According to vdW-DF2, the (100) surface plane of MoCoNi2Si5 (I-4m2, tetragonal) (3.8 Å slab) (remark: doubtful: it includes the strain energy of another functional's geometry) has a γ_surf of 1.10 J/m^2. According to WC, the (11-20) surface of Zr4GeC2S (P-6m2) (8.4 Å film) (remark: doubtful: it includes the strain energy of another functional's geometry) has a γ_surf of 2.35 J/m^2. According to r²SCAN, the (110) surface plane of RuFeIr4 (Pmmm, orthorhombic) (4.4 Å slab) (remark: doubtful: it includes the strain energy of another functional's geometry) has a γ_surf of 2.30 J/m^2. According to HSE, the (100) surface plane of Co2PtNi (I4/mmm, tetragonal) (5.4 Å slab) (remark: doubtful: it includes the strain energy of another functional's geometry) has a γ_surf of 1.56 J/m^2. According to r²SCAN, the (010) surface plane of Rb2TiF5 (Immm, orthorhombic) (12.6 Å slab) has a γ_surf of 0.49 J/m^2. At the DFT-LDA level, the (100) surface plane of Sr2CdAs2 (Cmc21, orthorhombic) (8.8 Å slab) (remark: doubtful: it includes the strain energy of another functional's geometry) shows a γ_surf of 1.05 J/m^2. At the HSE level, the (001) surface plane of Cu2HfSSe2 (C2/m, monoclinic) (19.9 Å slab) shows a γ_surf of 0.31 J/m^2. At the r²SCAN level, the (110) surface plane of Sc2NiAg (P4/mmm, tetragonal) (6.7 Å slab) shows a γ_surf of 1.26 J/m^2. At the HSE level, the (110) surface of Sc5PdNi4 (P4/mmm) (4.5 Å film) (remark: doubtful: it includes the strain energy of another functional's geometry) shows a γ_surf of 1.23 J/m^2. According to HSE, the (010) surface plane of In4GaTe3Se2 (R3m, rhombohedral) (4.2 Å slab) (remark: doubtful: it includes the strain energy of another functional's geometry) has a γ_surf of 0.08 J/m^2. According to OFR2, the (001) surface plane of Ba2NiO4 (I4/mmm, tetragonal) (19.3 Å slab) (remark: doubtful: it includes the strain energy of another functional's geometry) has a γ_surf of 0.35 J/m^2. At the r2SCAN+SOC level, the (100) surface plane of AcZn2VN4 (I-42m, tetragonal) (10.7 Å slab) (remark: doubtful: it includes the strain energy of another functional's geometry) shows a γ_surf of 1.34 J/m^2. According to PET-MAD-S 1.6 (machine-learned potential), the (010) surface plane of Hf3TaNb2C6 (C2/m, monoclinic) (14.4 Å slab) has a γ_surf of 3.63 J/m^2. According to r²SCAN, the (100) surface plane of Rb2PdH4 (P42/mnm, tetragonal) (8.7 Å slab) has a γ_surf of 0.21 J/m^2. According to GGA-PBEsol, the (110) surface of Ba2SrCa (F-43m) (13.3 Å film) has a γ_surf of 0.40 J/m^2. At the vdW-DF-cx level, the (11-20) surface of CoPdGe2Si2 (R3m) (5.9 Å film) (remark: doubtful: it includes the strain energy of another functional's geometry) shows a γ_surf of 1.35 J/m^2. According to r2SCAN+rVV10, the (001) surface plane of potassium tetrachloroferrate(III) (P21/c, monoclinic) (4.9 Å slab) (remark: doubtful: it includes the strain energy of another functional's geometry) has a γ_surf of 0.12 J/m^2. According to HISS, the (010) surface of Sr3PdP4 (Immm) (13.6 Å film) (remark: doubtful: it includes the strain energy of another functional's geometry) has a γ_surf of 1.01 J/m^2. At the vdW-DF-cx level, the (11-20) surface of BaPdO3 (P63mc) (5.7 Å film) (remark: doubtful: it includes the strain energy of another functional's geometry) shows a γ_surf of 0.96 J/m^2. According to r²SCAN, the (110) surface plane of Zr4Zn3Al (P4/mmm, tetragonal) (4.3 Å slab) has a γ_surf of 1.71 J/m^2. According to GAM, the (11-20) surface plane of RbK2Bi (P-6m2, hexagonal) (15.4 Å slab) (remark: doubtful: it includes the strain energy of another functional's geometry) has a γ_surf of 0.19 J/m^2. At the r2SCAN+rVV10 level, the (001) surface plane of Ru4Ni (Immm, orthorhombic) (13.1 Å slab) shows a γ_surf of 3.23 J/m^2. According to DFT-LDA, the (10-11) surface plane of Au2Sn3 (R-3c, rhombohedral) (5.9 Å slab) (remark: doubtful: it includes the strain energy of another functional's geometry) has a γ_surf of 0.65 J/m^2. According to LDA (VWN), the (0001) surface plane of ScPt2Zn2Ga2 (R-3m, rhombohedral) (20.7 Å slab) (remark: doubtful: it includes the strain energy of another functional's geometry) has a γ_surf of 1.44 J/m^2.